Calculated properties

Within r2SCAN, Au1 Co1 Cu1 N1 Ni1 (space group Pmmm) is found to have a magnetic moment of 0.38 μ_B/atom.

The (001) surface of K2OsBr6 (space group C2/m) (11.9 Å film) was studied in optPBE-vdW, where its magnetic moment equals 0.22 μ_B/atom.

Within PBEsol, Ga4 Mn3 O12 Y1 (space group Im-3) (remark: not the ground state) is found to have a magnetic moment of 0.60 μ_B/atom.

O1 S1 U1 (space group P4/nmm) was studied in HSE06, where its magnetic moment equals 0.67 μ_B/atom.

Fe1 Pt4 (10-11) (space group R-3m) (7.1 Å thick layer) was studied in r2SCAN, where its magnetic moment equals 0.67 μ_B/atom.

Ba2ScTiO6 (space group Fm-3m) was studied in vdW-DF-cx, where its magnetic moment equals 0.01 μ_B/atom.

NaMnSi2O6 clinopyroxene (110) (12.6 Å thick layer) was studied in r2SCAN, where its magnetic moment equals 0.40 μ_B/atom.

Cl5 Cs2 Mo1 O1 (100) (space group I4mm) (10.7 Å thick layer) was studied in r2SCAN+D3(BJ), where its magnetic moment equals 0.11 μ_B/atom.

Cr1 Fr1 Se2 (11-20) (space group R-3m) (5.8 Å thick layer) was studied in HISS, where its magnetic moment equals 0.75 μ_B/atom.

The (110) surface of USb (space group Pm-3m) (7.8 Å film) was studied in LDA, where its magnetic moment equals 1.38 μ_B/atom.

Within SCAN+rVV10, Ag1 Dy1 Sn1 (10-10) (space group P63mc) (4.1 Å thick layer) is found to have a magnetic moment of 1.63 μ_B/atom.

The (100) surface of Cu2InFeSe4 (space group I-42m) (11.3 Å film) was studied in PBEsol, where its magnetic moment equals 0.36 μ_B/atom.

Within HSE06, Hf2 Mn1 Rh1 (110) (space group P4/mmm) (6.7 Å thick layer) is found to have a magnetic moment of 0.53 μ_B/atom.

Within PBEsol, α-Fe is found to have a magnetic moment of 2.09 μ_B/atom. Measurements on it find a saturation moment per atom of 2.218 μB.

ordered Hf0.8Zr0.2Co (110) (space group P4/mmm) (8.8 Å thick layer) was studied in r2SCAN (remark: doubtful), where its magnetic moment equals 0.25 μ_B/atom.

Within LDA+U, CsRbCdNiF6 (space group F-43m) (remark: not the ground state) is found to have a magnetic moment of 0.20 μ_B/atom.

Within BEEF-vdW, the (100) surface of HfTiV2O8 (space group Cmmm) (9.7 Å film) is found to have a magnetic moment of 0.17 μ_B/atom.

Within HSEsol, a 2D sheet of Ge1 I6 Mn2 (space group P-31m) (2-layer slab) (remark: not the ground state) is found to have a magnetic moment of 1.11 μ_B/atom.

Within PBEsol, Cu1 Ni1 O2 (100) (space group C2/m) (7.2 Å thick layer) is found to have a magnetic moment of 0.26 μ_B/atom.

Co1 Cu3 Ni1 (11-20) (space group R3m) (3.7 Å thick layer) was studied in AM05, where its magnetic moment equals 0.48 μ_B/atom.

Within PBEsol, Co1 Fe1 Mn1 Ni2 Pd2 Pt5 (space group Pm) is found to have a magnetic moment of 0.94 μ_B/atom.

Within mTASK, Co1 Fe2 Ni1 Pt2 (110) (space group P4mm) (5.6 Å thick layer) is found to have a magnetic moment of 1.71 μ_B/atom.

Co4 Rh3 (11-20) (space group R-3m) (3.9 Å thick layer) was studied in r2SCAN, where its magnetic moment equals 1.67 μ_B/atom.

C1 Fe3 Mg1 (space group Pm-3m) was studied in PBEsol+SOC, where its magnetic moment equals 0.81 μ_B/atom.